GAM gives Co6ZnGaSn4 (P6/mmm, #191) (using the Co6ZnGaGe4 cell parameters) a net spin moment of 0.23 μ_B/atom. DFT-PBEsol gives Mg2SeTe (P3m1, #156) (remark: without LO-TO splitting) a highest Γ-point phonon frequency of 292 cm-1.